Calculated properties

Calculations on the (Vac_O–Sr_La) defect complex in hexagonal lanthanum oxide in P-3m1 (energetically preferred configuration in each charge state) with DD-r²SCAN (remark: not checked against measurements) yield a relaxation volume at charge +1, Fermi level at the top of the valence band of 0.8 Å³, a V_rel (q = +1, EF = CBM) of 1.3 Å³, a gradient of formation energy against tensile biaxial strain, (001) plane, charge +1, p-type limit (EF at VBM) of 1 meV/% and a linear coefficient of E_f(ε) for uniaxial stress in the [100] direction, ε > 0 in tension, charge state +1, εF at the VBM of 0 meV/%.

With PBEsol on rescaled r²SCAN geometries, we obtain for a freestanding (110) thin film (t = 1.3 nm) of Al3Sc (scandium trialuminide) in Pm-3m (9 atomic planes, Al termination on each side, ordered F adsorption on the top surface at 4.2 atoms nm⁻², [1-10] transport at 300 K) (remark: not checked against measurements) a ballistic conductance per unit width of 7.61 G₀/nm, an area-normalized ballistic conductance of 0.455 ×10¹⁵ S/m², a conductance per unit cross section relative to bulk in the ballistic limit of 0.789, a bulk-normalized conductivity (CRTA, same τ as bulk) of 0.452 and a ballistic conductance normalised by that of the bare film for the same transport direction of 1.05.

With r²SCAN ΔSCF, we obtain for an In atom (neighbours O at 2.15, 2.18, 2.21, 2.24, 2.28 and 2.28 Å; nearest metal Zn at 3.00 Å) in amorphous indium-zinc oxide (1:2 In:Zn) (undefected host, quenched structure no. 5) (remark: not checked against measurements; a learned potential made the glass) an EB(In 3d) − ⟨EB(In 3d, defect-free film)⟩ of 0.02 eV.

With RPBE//rev-vdW-DF2, we obtain for HCOOH(ads) → CHOH(ads) + O(ads) on Mo(110) at a C6H6 precoverage of 1.7 nm⁻² (slab area 1.75 × 10⁻¹⁴ cm² per cell) (remark: not checked against measurements) a ΔE_rxn (species adsorbed separately) of -1.08 eV.

Calculations on an O atom (bonded to 3 Ga; 2.73 Å from the defect) at an O vacancy with one H 2.1 Å away (charge -1; as H on metal; the missing O was bonded to 3 Ga; the metals nearest to the vacant site are Ga at 1.5 Å, Ga at 1.6 Å, Ga at 2.1 Å, Ga at 3.2 Å and Zn at 3.3 Å) in amorphous Ga-Zn oxide (Ga:Zn = 5:1) with r2SCAN (remark: not checked against measurements; a learned potential made the glass; metals trap two of the electrons; without the cell's charged background, about 0.2 eV higher per unit of positive charge; with the core hole its sign may differ) yield an O 1s binding energy shift in the initial-state approximation, relative to the O mean in the pristine film of -0.79 eV and an initial-state chemical shift of the O 1s XPS binding energy from the same atom's defect-free value of -0.18 eV.

With r²SCAN+rVV10, we obtain for polar orthorhombic (Pca21) ZrO2 ((011) film at +1% biaxial strain) a mean polar displacement of the anions from their fluorite sites of 0.279 Å.

With r²SCAN+rVV10//rev-vdW-DF2, we obtain for the reaction NiCp2* → Ni(cyclo[CCHCHCHCH])(Cp)* + H* on Ni/Si-terminated NiSi(111) precovered with 7.8 Ni per nm² (slab area 1.54 × 10⁻¹⁴ cm² per cell) (remark: the same calculation in rev-vdW-DF2 missed its lab check on clean surfaces' barriers; an adsorbate's ring lies on the surface, and has nearly left its metal; the barrier may be far too high, as the path may not begin at the reactant's lowest pose) an energy barrier for the surface reaction from the adsorbed initial state of 1.39 eV.

Calculations on Na_i in amorphous GeS2 (EF = (E_VBM + E_CBM)/2) with r²SCAN+rVV10 on r²SCAN geometries (remark: not checked against measurements; a learned potential made the glass; the cell was lower at charge 0, which isn't counted; the guest binds to a flaw of the glass in some cells) yield a charge state with the lowest formation energy of 1 e.

With rev-vdW-DF2, we obtain for Al(EtCp)(CH3)2 adsorbed on Al-terminated NiAl(100) (remark: an adsorbate's ring lies on the surface, and has nearly left its metal) a ΔZPVE on adsorption of -0.09 eV, a q_Bader(ads) of -2.85 e, a work function change upon adsorption at one adsorbate per 1.49 nm² of 0.02 eV and an ω_max of the adsorbate (harmonic) of 2998 cm-1.

Calculations on Ti on Ga's site in zinc-blende GaAs in F-43m (charge -1, spin 1, about Td symmetry, nucleus: Ti with 4 As at 2.54 Å, part of the defect and with the most spin) with PBEsol on HSE06 geometries yield an integrated spin magnetization in the atom's Voronoi volume of 1.484 electrons.

Calculations on the aqueous cleavage of the Si-N bond of SiF3-NHSiH3 (a cluster model of silicon nitride) by F⁻ (2 further explicit waters, etchant at 1 mol/L, associative path) with ωB97M-V/SMD//B3LYP-D4 (remark: this method missed its lab check; in ωB97M-V/SMD it lies below a neighboring minimum, so is no barrier from that side) yield a ΔG of TS2 vs. separated reactants (Si–O formation, 25 °C) of -13.7 kJ mol⁻¹.

With rev-vdW-DF2, we obtain for the adsorbed HCHO species on the N-terminated (10-11) facet of ε-phase TaN (remark: this method missed its lab check) an energy of adsorption (negative = exothermic) of -3.20 eV and a formation energy taking CH4(g), H2O(g) and H2(g) as reference states of -0.86 eV.

Calculations on an added chlorine atom in amorphous Mo2C (single cell, most stable site, neighbours Mo 2.35, 2.40, 2.42, 2.47, 2.52 Å) with r2SCAN (remark: a most stable site has a host atom moved to another place, and a lower one may have been missed; a learned potential made the glass) yield a Cl vibrational frequency (frozen host, lowest of three modes) of 240 cm-1, a partial-Hessian vibrational frequency (only the Cl atom displaced, middle of three modes) of 347 cm-1 and a Cl vibrational frequency (frozen host, highest of three modes) of 374 cm-1.

Calculations on Be substituted at the W position in non-crystalline W64B20N16 (mean of the per-site values) with PBEsol on r²SCAN geometries (remark: not checked against measurements; a learned potential made the glass; sites were chosen for an easy hop of the host's atom) yield an E_bind to an adjacent W vacancy (> 0 for attraction) of -0.04 eV, a migration barrier into a neighboring W vacancy of 0.14 eV and a vacancy-assisted diffusion activation energy measured from the W self-diffusion value (difference of migration barriers, less the binding to the vacancy) of -0.56 eV.

Calculations on one Hf atom on free-standing graphene with a six-atom hole (one ring) whose 6 rim atoms each carry one F with r²SCAN+rVV10 (remark: not checked against measurements; a trap on the path costs more to leave) yield a permeation barrier across the sheet, referenced to the landing site of 0.36 eV.

With r2SCAN, we obtain for the (H_i–Mo_W) defect complex in 2H-tungsten diselenide (2H polytype, at the measured lattice, charge 0, C2v symmetry, local vibrational mode: the highest of 3) a mode kinetic energy fraction on the defect H of 0.99 and a tilt of the defect H atom's oscillation direction away from the c-axis of 90 degrees.